Relaxed structures from a DFT study of C on O's site next to Si on Zr's site in ZrO2 (P21/c); on the O site with 4 Zr at a mean 2.21 Å

They can include metastable forms, forms that only their symmetry keeps from distorting, and reference structures, such as a clean host or a free molecule. Many lattices were held, and may come from another functional. Learned potentials proposed many of the starting structures, and made any amorphous part.

A supercell with the defect (1 C, 95 O, 1 Si and 47 Zr atoms, charge +1, net moment 1 μB), relaxed in HSE06:
144
Lattice="-4.2917 -10.4497 -5.2508 4.2917 -10.4497 5.2508 -11.1685 5.2249 5.2802" pbc="T T T"
Zr -3.369 -10.243 -3.731
O -4.946 -9.122 -2.747
O -4.5 -11.837 -2.503
O -4.496 -6.577 -2.48
O -2.627 -14.812 -1.827
O -7.773 -9.577 -1.808
O -2.622 -9.542 -1.803
O -2.618 -4.347 -1.788
Zr -6.066 -10.702 -1.522
Zr -6.077 -5.439 -1.51
Zr -3.791 -13.309 -1.1
Zr -8.964 -8.065 -1.093
Zr -3.871 -8.087 -1.143
O -2.071 -17.393 -0.766
O -7.253 -12.185 -0.78
O -2.101 -12.171 -0.783
O -12.412 -6.93 -0.767
O -7.246 -6.948 -0.787
O -2.061 -6.977 -0.591
O -0.244 -19.624 -0.13
O -5.381 -14.413 -0.124
O -0.229 -14.412 -0.111
O -10.528 -9.178 -0.109
O -5.352 -9.191 -0.127
O -10.546 -3.96 -0.109
O -5.398 -3.956 -0.103
O -0.243 -3.887 -0.136
O -4.931 -11.724 0.136
O -10.074 -6.497 0.141
O -4.922 -6.49 0.131
O -3.054 -13.942 0.813
O -8.193 -8.736 0.804
O -13.364 -3.526 0.817
O -8.213 -3.515 0.799
O -3.066 -3.508 0.802
O -3.113 -8.633 0.86
Si -1.974 -7.465 1.002
Zr -1.309 -18.059 1.115
Zr -6.495 -12.846 1.112
Zr -1.331 -12.82 1.107
Zr -11.631 -7.607 1.123
Zr -6.501 -7.608 1.121
Zr -11.648 -2.394 1.131
Zr -6.51 -2.405 1.146
Zr -1.329 -2.412 1.101
Zr 0.946 -5.006 1.448
Zr -4.237 -15.454 1.536
Zr -9.39 -10.225 1.548
Zr 0.943 -10.171 1.474
Zr -4.3 -4.978 1.52
Zr -4.245 0.195 1.545
Zr 0.929 -15.451 1.557
Zr -4.283 -10.258 1.556
Zr -9.405 -4.996 1.559
O -2.518 -16.557 1.839
O -2.527 -11.282 1.832
O -2.549 -6.146 1.812
O -7.677 -0.884 1.833
O -2.538 -0.914 1.845
O -7.68 -11.353 1.858
O -12.842 -6.128 1.858
O -7.687 -6.123 1.85
C -0.593 -7.941 2.15
O -5.81 -14.329 2.514
O -0.633 -14.287 2.523
O -10.963 -9.104 2.53
O -5.819 -9.103 2.515
O -0.658 -3.965 2.486
O -10.973 -3.879 2.514
O -5.813 -3.88 2.524
O -5.795 1.346 2.492
O -0.159 -6.714 2.741
O -10.501 -1.347 2.716
O -5.352 -17.016 2.756
O -10.495 -11.789 2.782
O -5.342 -11.783 2.756
O -0.246 -11.673 2.77
O -10.504 -6.57 2.779
O -5.359 -6.557 2.761
O -5.358 -1.346 2.774
O -8.627 -14.77 3.43
O -3.486 -14.78 3.432
O -8.63 -9.55 3.438
O -3.493 -9.553 3.434
O 1.597 -9.588 3.408
O -8.623 -4.314 3.426
O -3.473 -4.345 3.414
O -8.629 0.908 3.422
Zr -6.924 -15.903 3.742
Zr -1.795 -5.425 3.747
Zr -6.927 -0.22 3.746
Zr -12.059 -10.662 3.758
Zr -6.934 -10.668 3.751
Zr -1.858 -10.733 3.8
Zr -12.054 -5.45 3.766
Zr -6.949 -5.443 3.753
Zr -12.007 -0.207 3.774
Zr -9.832 -13.285 4.179
Zr -4.715 -13.305 4.168
Zr 0.481 -13.268 4.164
Zr -9.839 -8.064 4.187
Zr 0.545 -8.074 4.24
Zr -4.688 -8.046 4.169
Zr -9.86 -2.807 4.203
Zr -4.682 -2.832 4.176
Zr -9.823 2.406 4.162
O -2.988 -12.189 4.48
O 2.178 -12.156 4.46
O -8.133 -12.146 4.508
O -8.123 -6.948 4.488
O -2.972 -6.926 4.465
O -8.071 -1.728 4.463
O -1.068 -9.211 5.076
O -11.28 -4.074 5.103
O -6.225 -3.962 5.15
O -6.241 -9.179 5.152
O -10.769 -1.128 5.265
O -0.661 -11.751 5.411
O -10.92 -11.718 5.425
O -5.788 -11.724 5.374
O -10.923 -6.549 5.428
O -5.79 -6.501 5.4
O -0.633 -6.489 5.37
O -5.753 -1.269 5.399
O -10.947 3.972 5.397
O -3.899 -8.737 6.044
O -9.043 -8.766 6.079
O 1.263 -8.747 6.093
O -9.005 -3.504 6.058
O -3.899 -3.526 6.05
O -9.053 1.718 6.05
Zr -7.355 -7.615 6.373
Zr -2.204 -7.612 6.356
Zr -7.327 -2.377 6.369
Zr -5.103 -10.233 6.786
Zr -5.109 -5.003 6.797
O -8.552 -6.094 7.083
O -3.401 -6.136 7.102
O -8.523 -0.892 7.109
O -8.59 -11.418 7.215
O -6.677 -9.121 7.783
O -6.676 -3.883 7.783
O -6.238 -6.568 8.024
Zr -7.795 -5.441 9
